We ran BLYP on AuBe5-type Ni₅Hf (remark: doubtful) and found that its density of states within about 0.4 eV of the Fermi level is 1.089 states/eV per atom and its spin polarisation near the Fermi level is -2.38 %. We ran DFT (PBE) on copper on the nickel site (Cu_Ni) (site 2 of 4) in intermetallic MnFe₂Ni₉ in P2/m (substituted fraction x = 1/18) and found that its density of states within about 0.4 eV of the Fermi level is 0.803 states/eV per atom, its spin polarisation near the Fermi level is -40.67 %, its net spin moment of the cell is 28.79 μB and its largest spin moment on one atom is 3.290 μB. When CsCl-type AgLi is calculated with DFT (r2SCAN) (remark: doubtful), the density of states within about 0.4 eV of the Fermi level is 0.249 states/eV per atom. When phosphorus on the germanium site (P_Ge) in Si₄GeC₃ in P4̄3m (substituted fraction x = 1/4) is calculated with DFT (PBEsol), the density of states within about 0.4 eV of the Fermi level is 0.053 states/eV per atom. When intermetallic Li₂MgPb in Fm3̄m is calculated with SCAN (remark: doubtful), the density of states within about 0.4 eV of the Fermi level is 0.207 states/eV per atom. When Bi substituting for Sn in MnSnO3 in R3c (1 in 8) is calculated with DFT (PBEsol) (remark: doubtful), the density of states within about 0.4 eV of the Fermi level is 0.190 states/eV per atom and the spin polarisation near the Fermi level is -31.31 %. We ran DFT (PBEsol) on Ta substituting for V in VCo2Sn in Fm-3m (1 in 8) (remark: doubtful) and found that its density of states within about 0.4 eV of the Fermi level is 0.895 states/eV per atom and its spin polarisation near the Fermi level is 38.98 %. When Re₇B₃ (rhenium boride) in P6₃mc is calculated with DFT (r2SCAN), the density of states within about 0.4 eV of the Fermi level is 0.481 states/eV per atom.